Computed values

compound	space group	functional	remark	result
AgHg2BSe3S	Pmn21	B3PW91	doubtful: it includes the strain energy of another functional's geometry	energy of mixing from AgHg2BS4 and AgHg2BSe4 in the Pmn21 structure -5.912 meV/atom
SnGa2ZnN4	I-42m, No. 121	GGA-PBEsol	-	hole mass (harmonic mean over directions) 0.219 m_e; shear modulus (Hill average) 83.44 GPa; Young's modulus (Hill average) 214.7 GPa; elastic constant C11 226.0 GPa; elastic constant C12 135.7 GPa
In2Ir3CoZr2	C222, No. 21	r2SCAN+rVV10	-	volume 17 Å³/atom
Cd2Cu2KCsS4	Cmm2, No. 35	mBJ	-	mean electron effective mass 0.54 m_e